With DD-r2SCANH with spin-orbit coupling, we obtain for As₃Hg₂Li₅Se₁₂ [I-4] a computed bandgap energy of 2.32 eV.